Simulation summary

PBEsol gives AuHgPbP2 (Cm) (-1.2% uniaxial strain along [001]) a N(E) within ~0.2 eV of EF of 0.343 states/eV per atom, an E_strain of 0.466 meV/atom and an applied uniaxial stress (σ > 0 for tension) of -0.531 GPa.